Calculated properties

TaCoB4 (tantalum cobalt boride) in P6/mmm, hexagonal | r²SCAN | elastic stiffness constant C11 649 GPa | elastic stiffness constant C12 155 GPa | elastic stiffness constant C13 211 GPa | elastic stiffness constant C33 334 GPa | elastic stiffness constant C44 144 GPa
intermetallic Co5NiGa6 in Cmmm, orthorhombic | r²SCAN | elastic stiffness constant C11 319 GPa | elastic stiffness constant C12 76.1 GPa | elastic stiffness constant C13 140 GPa | elastic stiffness constant C22 316 GPa | elastic stiffness constant C23 138 GPa | elastic stiffness constant C33 268 GPa
intermetallic Ca2MgBi2 in P21/c, monoclinic | r2SCAN+rVV10 | elastic stiffness constant C46 2.1 GPa
ScZr2As in Cmcm | r²SCAN | elastic stiffness constant C44 51.6 GPa | elastic stiffness constant C55 89.9 GPa | elastic stiffness constant C66 47.4 GPa